DFT results

Compound & Symmetry & Case & Theory & Remark & Result \\
\hline
FeCoB2 & Pmn2_1, no. 31 & - & DFT (r2SCAN) & - & net magnetic moment μ 0.30 μB/atom \\
CoAl7 & P2/m, no. 10 & (110) slab, 9.6-Å-thick slab & DFT (r2SCAN) & - & calculated bandgap energy 0.00 eV \\
ordered Mg0.5Zn0.5O & I4_1/amd, no. 141 & - & SevenNet-l3i5 (machine-learned potential) & - & mean atomic volume 9.9 Å³ per atom \\
ordered Sn2.5Ge0.5C2 & Cm, no. 8 & neutral carbon vacancy (site 1 of 4), 30-atom cell, chemical potentials of the pure elements & DFT (r2SCAN) & doubtful: it includes the strain energy of another functional's geometry & formation energy E_f -2.27 eV \\
CaCd2P2 & P-3m1, no. 164 & (11-20) slab, 8.6-Å-thick slab & PBE0@PBE & - & conduction band minimum below the vacuum level 3.04 eV \\
ordered ZnS0.8Se0.2 & Imm2, no. 44 & - & DFT (r2SCAN) & - & theoretical density 4.402 g/cm3; avg. NN distance r_NN 2.342 Å; lattice parameter a 3.851 Å; b lattice parameter 19.25 Å; cell length c 5.435 Å; average distance from Zn to its 4 nearest neighbors 2.357 Å \\
Zr3N2 & R-3c, no. 167 & (0001) slab, 10.5-Å-thick slab & DFT (LDA) & - & work function 4.79 eV \\
VO2 & - & (100) film, film thickness ~9 Å & DFT (PBEsol) & - & density of electronic states g(E) within roughly 0.2 eV on either side of the Fermi level 0.425 states/eV per atom; spin polarization near E_F 94.33 %; largest on-site spin moment 0.992 μB \\